First-principles data

bare Pt(111), reaction Ru(dmbd)(CO)3 → C9H9O3Ru* + H* (by C-H scission; Ru(dmbd)(CO)3 = tricarbonyl(2,3-dimethylbutadiene)ruthenium), 1.07 nm² cell
functional: r2SCAN+rVV10
remark: its electronic state is in doubt
C–H separation at the saddle point for the bond that breaks: 1.53 Å
lower bound for the imaginary normal-mode frequency of the first-order saddle point: 751 cm-1

clean TiN(100) surface, reaction GaMe3 → C3H8Ga* + H* (by C-H scission, on the surface's metal atoms; GaMe3 = trimethylgallium), cell footprint 1.16 nm²
functional: r2SCAN+rVV10
C–H separation at the saddle point for the bond that breaks: 1.76 Å
lower bound for the imaginary normal-mode frequency of the first-order saddle point: 844 cm-1
ΔE_ZPE of the transition state with respect to the isolated reactants: -0.11 eV